Calculated properties

CaPt5Sb (P-1, no. 2), neutral Pt vacancy defect (12-fold site), 42 atoms per supercell, pure elements as reference / PBEsol / formation energy: 0.61 eV
Sr8Ca (I4/mmm, no. 139), (101) surface, 10.6 Å slab / r²SCAN+rVV10 / density of states within about 0.2 eV of the Fermi level: 1.322 states/eV per atom
KMnTe2 (I-4m2, no. 119), (100) surface, 4.3 Å slab / PBEsol / mean distance to the nearest neighbour: 2.728 Å / distance between the film's outermost nuclei: 5.040 Å / shortest distance between two atoms: 2.438 Å
Sr2Pt4CuAl3 (P-4m2, no. 115), neutral Al-on-Pt antisite (site 2 of 3), periodic cell with 30 atoms / r²SCAN / density of states within about 0.4 eV of the Fermi level: 0.397 states/eV per atom
BaAu8Cu4 (C2/m, no. 12) / r²SCAN+D4 (remark: doubtful) / density of states within about 0.4 eV of the Fermi level: 0.240 states/eV per atom
Sr2UCu2S5 (C2/m, no. 12) / PBEsol / lattice constant a: 12.90 Å / lattice constant b: 3.903 Å / lattice constant c: 9.170 Å / density: 5.629 g/cm³ / mean distance to the nearest neighbour: 2.456 Å / β of the conventional cell: 116.5 °
GaAl2PSb2 (Cm, no. 8), (010) surface, 6.3 Å slab / HSE06 / ionization energy: 5.45 eV
Pt4Ni4Ga, (100) film, about 8 Å thick (on the ordered crystal's own axes) / r²SCAN (remark: doubtful) / net magnetic moment: 0.41 μB/atom
YCu4 (I4/mmm), (001) surface, 6.7 Å film / HISS / computed band gap: 0.00 eV
TaRhCuNi3 (R3m) / rMS-RPBEl / computed band gap: 0.00 eV
TiCo4Al5 (P4/mmm, no. 123) / r²SCAN / lattice constant a: 2.812 Å / lattice constant c: 15.43 Å
CaMnRuGe2 (I-4m2, no. 119), (100) surface, 6.0 Å slab / PBEsol+DMFT / largest lasting moment of a d shell in the paramagnet: 3.404 μB / largest instantaneous moment of a d shell: 3.561 μB
UPtAl (P-62m, no. 189), (10-10) surface, 11.9 Å slab / PBEsol / net magnetic moment: 0.72 μB/atom
3R-ScCuO2, Ta on the Cu site, 1-in-7 replacement / MS-PBEl (remark: doubtful: it includes the strain energy of another functional's geometry) / substitution energy: 1.10 eV
SrLaGa2 (P21/m, no. 11), (010) surface, 8.7 Å slab / r²SCAN / work function: 2.79 eV
Ba4Ge2O (P21/m), Pb substituting for Ge (site 1 of 2), 1 in 8 / r²SCAN+SOC / density of states within about 0.4 eV of the Fermi level: 0.297 states/eV per atom